DFT results

hexagonal WC (P-6m2) by AM05 → calculated band-gap energy 0.00 eV [measured: band gap 0 eV (a metal, no gap)]
Hf2HgN (P63/mmc) by DFT-LDA → calculated band-gap energy 0.00 eV